MgCd2STe2 (P3m1) by HSE06 → formation energy -0.77 eV per atom
NiAu (P4/nmm) by HSE06 (remark: doubtful: it includes the strain energy of another functional's geometry) → formation energy -0.01 eV per atom
CsAgRuBr6 (P312) by PBEsol → formation energy -0.74 eV per atom
La2YIn3Se6 (C2/m) by PBEsol → formation energy -1.30 eV per atom
Sr3CaPd2Ni2As8 (Cm) by r2SCAN → formation energy -0.83 eV per atom
Na2CdSiSe4 (I-42m) by r2SCAN → formation energy -0.93 eV per atom
V5PtC2 (Immm) by MACE-MPA-0 (machine-learned potential) → formation energy -0.47 eV per atom
BaNi2Si (P6_3/mmc) by PBEsol → formation energy -0.46 eV per atom
ordered In0.875Ga0.125S (Cm) by LDA (remark: doubtful: it includes the strain energy of another functional's geometry) → formation energy -0.64 eV per atom
Fe3Pd2Pt2Ni2 (Cm) by SevenNet-0 (machine-learned potential) (remark: doubtful: it relaxed to a cell whose proportions differ from the given one's by over 8%) → formation energy -0.12 eV per atom
Fe2CuAl2Ga (I4/mmm) by PBEsol → formation energy -0.25 eV per atom
ordered W0.75Mo0.25C (Imm2) by HSE06 (remark: doubtful: it includes the strain energy of another functional's geometry) → formation energy -0.21 eV per atom
Y2IrSi2 (C2/m) by r2SCAN+SOC (remark: doubtful: it includes the strain energy of another functional's geometry) → formation energy -1.05 eV per atom
LaNiAu2 (Cmcm) by PBEsol → formation energy -0.59 eV per atom
Co3Pt4Cu (P4/mmm) by PBEsol → formation energy -0.09 eV per atom
Mg4Zr3TiO12 (P-1) by PBEsol → formation energy -3.06 eV per atom
TaTi3Mo2Pt2 (I4mm) by r2SCAN+SOC (remark: doubtful: it includes the strain energy of another functional's geometry) → formation energy -0.61 eV per atom
Mg2Sc3Ag (P4/mmm) by vdW-DF3-opt1 (remark: doubtful: it includes the strain energy of another functional's geometry) → formation energy -0.12 eV per atom
Ba3CaO4 (Pm-3m) by PBEsol → formation energy -2.59 eV per atom
Zr2Mn3Ge4 (Fmmm) by MACE-MPA-0 (machine-learned potential) → formation energy -0.39 eV per atom
BaNCOI (Pnma) by r2SCAN → formation energy -1.61 eV per atom
Co2ZrGe2 (I4/mmm) by MACE-MPA-0 (machine-learned potential) → formation energy -0.49 eV per atom
CdSbTe2Cl (C2/m) by PET-MAD-S 1.6 (machine-learned potential) → formation energy -0.53 eV per atom
WMo2O8 (P-3m1), sheet, 1 layer by r2SCAN (remark: doubtful: it includes the strain energy of another functional's geometry) → formation energy -2.04 eV per atom
NaSrLaF6 (P3) by PBEsol → formation energy -3.79 eV per atom
USbTe (P4/nmm) by r2SCAN (remark: doubtful: it includes the strain energy of another functional's geometry) → formation energy -0.89 eV per atom
PdAuIn (R-3m) by PBEsol → formation energy -0.25 eV per atom
Cd2Zn2Hg2S3Se3 (Cm) by r2SCAN → formation energy -0.61 eV per atom
Cu6Zn (R-3) by vdW-DF3-opt2 (remark: doubtful: it includes the strain energy of another functional's geometry) → formation energy -0.04 eV per atom
Ag3Cu7 (P4/mmm) by r2SCAN → formation energy 0.05 eV per atom
BaAl2Ti2O8 (P-3) by HSE06 → formation energy -3.20 eV per atom
LaPdGaAl (R3m) by HSE06 (remark: doubtful: it includes the strain energy of another functional's geometry) → formation energy -0.85 eV per atom